Simulation summary

Q: What does PBEsol on HSE06 geometries give for an O monovacancy complexed with S at the O position in beta-gallia [C2/m] (+1 charge state, spin-1/2, at O sites with 3 and 3 Ga neighbors at average distances of 1.91 and 1.91 Å respectively, near-C1 symmetry) (remark: this charge is never the stable one)?
A: The total gallium spin population is 0.55 electrons, the total oxygen spin population is 0.37 electrons and the total sulfur spin population is 0.08 electrons.

Q: What does PBEsol on HSE06 geometries give for P on the Ga site in zinc blende gallium monophosphide [F-43m] (+1 charge state, S = 1/2, near-C3v symmetry)?
A: The total gallium spin population is 0.17 electrons and the total phosphorus spin population is 0.83 electrons.

Task: estimate the PBEsol on HSE06 geometries result for Sb at the Sn position complexed with Ga at the Sn position in rutile tin(IV) oxide [P4_2/mnm] (q = +1, S = 1/2, approximate Cs symmetry).
Answer: total gallium spin population -0.01 electrons, total oxygen spin population 1.03 electrons, total antimony spin population 0.00 electrons and total tin spin population -0.03 electrons